formula, space group, system, method, remark, result
Ge substituting for Al at the Σ5 (310)[001] symmetric tilt grain boundary in θ-CuAl2, -, one solute atom per 0.91 nm², PBEsol, not checked against measurements, Rice-Wang change in the work of separation per solute atom (negative if embrittling) (solute at its most stable site on either fracture surface) -0.39 eV
"hydroxylated monoclinic ZrO2(-111), with 4.5 bridging OH per nm²", -, "N atom (bonded to H, C and Si, and to Zr of the surface) of intact adsorbed SiH2(NHtBu)2, coverage 0.75 per nm²", r2SCAN on r2SCAN+rVV10 geometries, a bond of the surface opens, "Bader charge of N (ground state) -1.57 e; Bader charge of N (with the core hole, counting its charge) -1.39 e; adsorbate's gain of Bader electrons with the core hole (which overstates the charge transfer) 0.21"
TiAl3, I4/mmm, Nb on Ti's site, PBEsol on r2SCAN geometries, not checked against measurements, solution energy (against bulk Nb and bulk Ti) -0.09 eV
Si2CN4, "Aea2, No. 41", substitutional Mo on the C site, DD-RSH-CAM, a charge may not be stable; a further charge may be stable; the carriers may be the host's own, lowest stable charge -4 e
"SiO2 (amorphous, surface OH: 4.1 nm⁻²)", -, "band of the Si-O stretch of OH bonded to Si (mixed with the bend of OH bonded to Si; motion of the slab's own bonds; the highest in wavenumber of 3 such; one mode per cell) at the reacting site after the step (O)2Hf(NEtMe)2* + H2O → (O)2Hf(NEtMe)(OH)* + HNEtMe (earlier: Hf(NEtMe)4 binds at O-H and loses NEtMe as HNEtMe, then the grafted group loses NEtMe as HNEtMe to another O-H), 1.5 nm² cell", rev-vdW-DF2, "not checked against measurements; one small patch, and a learned potential made the glass; the product may have lower forms", "infrared intensity (per cell, field normal to the surface) 0.7 km/mol"
acid hydrolysis of the Zr–O bond in the ZrO2 cluster model Zr(OH)3-OZr(OH)3 by aqueous H3O⁺, -, "2 further explicit waters, etchant at 1 mol/L, hydrolysis", LC-ωPBE-D3(BJ)/SMD//B3LYP-D4, "this method missed its lab check; the change with temperature is unreliable; the metal has fewer neighbors than in many solids, so may react far more easily than its film; the metal may hold too few waters; ωB97M-V's barriers on metals are below measured ones; forms with a further bridge, which can be much lower, were left out", "log10 of the Eyring rate per bond in s⁻¹ (80 °C, 1 mol/L of etchant) 5.9; log10 of the Eyring rate per bond in s⁻¹ (160 °C, 1 mol/L of etchant) 7.2"
reactant complex of the gas-phase abstraction Mo(PhMe)2 + CH3 → Mo(cyclo[C(CH2)CHCHCHCHCH])(PhMe) + CH4, -, doublet, r2SCAN-D4//ωB97X-D3(BJ), not checked against measurements, enthalpy at 298 K relative to the separated reactants -4.5 kJ/mol
near-interface O vacancy in HfO2/Ge(001), -, "0.4 Å into the amorphous HfO2 from interface 1, the upper (001) face of Ge against HfO2, total charge 0, reaction: the O vacancy + H2 → 2 H on its cations", r2SCAN+rVV10, one path at one site in one model; the bonds that change differ from those named; not checked against measurements, forward barrier 1.31 eV; reverse barrier 1.79 eV; reaction energy (final less initial state) -0.47 eV
ZrSiO4, "I41/amd, No. 141", "substitutional Y on the Zr site, charge 0, spin 1/2, about C1 symmetry, nucleus: Si with 4 O at 1.61 to 1.66 Å, 2.93 Å from the atom with the most spin", HSE06, the defect's images may have set the spin's place, net spin on the atom (in its Voronoi cell) -0.004 electrons; net s spin on the atom (in its PAW sphere) -0.002 electrons; net p spin on the atom (in its PAW sphere) -0.003 electrons
InGaZnO4 (amorphous), -, "Zn atom (bonded to 5 O; 2.72 Å from the defect) at an O vacancy holding one H (charge -1; as H on metal; the missing O was bonded to 2 In and 1 Zn; nearest metals In at 1.8 Å, In at 1.9 Å, Zn at 2.2 Å, Ga at 2.8 Å and Ga at 3.0 Å)", r2SCAN, "not checked against measurements; a learned potential made the glass; the structure isn't a minimum in HSE06; it may ionize in a larger cell; metals trap two of the electrons, and in HSE06 such forms are almost never as stable as charge +1; without the cell's charged background, about 0.2 eV higher per unit of positive charge; with the core hole its sign may differ", initial-state Zn 1s binding-energy shift (relative to its element's mean in the defect-free film) 0.01 eV; initial-state Zn 1s binding-energy shift (relative to the same atom without the defect) -0.04 eV
an O vacancy in amorphous In-Sn-Zn oxide (In:Sn:Zn = 3:1:2), -, mean over sites, HSE06, "a learned potential made the glass; probably too shallow; leaves out levels buried in the valence band, so may be too shallow; some of its traps are shallow in r2SCAN, and may ionise in a larger cell", filled Kohn-Sham defect level relative to the conduction band minimum (charge 0) -0.88 eV
Ti5Si3, "P63/mcm, No. 193", "Br at an interstitial site, under 1 bar each of HBr and H2, if no compound forms", r2SCAN, not checked against measurements, log10 of the solubility in Br atoms per host atom (100 °C) -10.9; log10 of the solubility in Br atoms per host atom (400 °C) -8.9; log10 of the solubility in Br atoms per host atom (800 °C) -7.8